- Mg3Cd3Zn2O8 (Pmm2), +1.5% biaxial strain in the (001) plane: r²SCAN hole mass (harmonic mean over directions) 2.503 m_e, energy relative to the unstrained cell 3.980 meV/atom, mean in-plane stress, positive in tension 4.040 GPa
- K2SeOF4 (Cmcm, #63): GGA-PBE (remark: doubtful) hole mass (harmonic mean over directions) 6.063 m_e